First-principles data

| compound | symmetry | case | method | remark | result |
|---|---|---|---|---|---|
| Mn2FeO3 | P2/m | - | DFT (PBE) | - | shortest Mn–X distance (X in the first shell) 2.159 Å; largest Mn–ligand distance in the first coordination shell 2.226 Å |
| cubic Ba$_{7}$CaPb$_{8}$O$_{24}$ | Pm$\bar{3}$m | - | SevenNet-l3i5+D3(BJ) (machine-learned potential) | without LO-TO splitting | maximum zone-center phonon frequency (no LO-TO splitting) 603 cm-1 |
| tetragonal hafnium titanate (HfTiO$_{4}$) | I$\bar{4}$m2 | - | RPBE | - | volume per atom 13.3 Å³ per atom |
| tetragonal Ti$_{4}$Nb$_{3}$Al$_{9}$ | P4/mmm | (001) plane strained biaxially by -3%, remaining dimensions unchanged | DFT (PBEsol) | - | theoretical band gap E$_{g}$ 0.00 eV |
| orthorhombic Ti$_{2}$TaVS$_{8}$ | Cmm2 | - | r2SCAN meta-GGA | - | density of states N(E) averaged over approximately E$_{F}$ ± 0.4 eV 0.368 states/eV per atom; spin polarization P close to the Fermi level 66.22 %; largest single-site spin moment (m$_{max}$) 1.409 Bohr magnetons |
| molybdenum diselenide (MoSe$_{2}$) | - | 2D form, strained -1.5% along both in-plane axes | GFN1-xTB (tight binding) | - | minimum optical phonon frequency ω$_{min}$ at the Γ point (imaginary modes negative) 143.0 cm-1 |
| CsCl-type cesium auride | Pm$\bar{3}$m | - | PBEsol0 | - | theoretical direct gap E$_{g}$,dir 2.592 eV |
| cubic yttrium chloride (YCl$_{3}$) | Pm$\bar{3}$m | - | DFT (PBEsol) | - | theoretical band gap E$_{g}$ 3.90 eV |
| rhombohedral MgGePAs | R3m | - | PET-OMAD-S (machine-learned potential) | - | elastic constant C$_{11}$ 54.46 GPa; elastic constant C$_{12}$ 54.88 GPa; elastic constant C$_{13}$ 41.15 GPa; elastic constant C$_{33}$ 100.4 GPa; elastic constant C$_{44}$ 20.27 GPa |
| orthorhombic PdNiGe$_{2}$ | Pmn2$_{1}$ | -1.6% equibiaxial strain in (010) | DFT (PBE) | - | volume per atom 15.1 Å³ per atom |
| monoclinic GeSiO$_{4}$ | C2 | (001) plane strained biaxially by +1.5%, remaining dimensions unchanged | DFT (PBEsol) | - | strain energy E$_{s}$ 1.003 meV/atom; mean in-plane stress (negative in compression) 0.902 GPa |
| tetragonal CdSiSb$_{2}$ | P4/mmm | - | rSCAN | - | density of states N(E) averaged over approximately E$_{F}$ ± 0.2 eV 0.451 states/eV per atom |